Simulation summary

Calculations on hexagonal Ca-Mg-Pd compound CaMg3Pd2 in P6/mmm, no. 191 with GGA-PBEsol yield an average volume per atom of 20.4 Å³/atom.
With r2SCAN+rVV10, we obtain for tetragonal Ti-V-Au compound Ti2VAu in P4_2/mmc, no. 131 an average volume per atom of 15.7 Å³/atom.
Calculations on cubic silver scandium sulfide AgScS2 in Fd-3m, no. 227 with HSE06, of the electrons alone, at long wavelengths yield an optical index n of 2.671 and a n_max − n_min of 0.000.
With r2SCAN+rVV10, we obtain for I-Cu2MoS4 in I-42m, no. 121 a formation energy per atom of -0.52 eV atom⁻¹.